{"compound": "monoclinic CuBe2F6 (copper beryllium fluoride)", "space_group": "C2/c", "method": "r²SCAN", "volume [Å³/atom]": 18.2}
{"compound": "SrCaNCl", "space_group": "R-3m", "method": "HSE06, on the structure from r2SCAN+rVV10, of the electrons alone, at long wavelengths", "refractive index n (HSE06)": 2.033, "HSE06 birefringence": 0.068}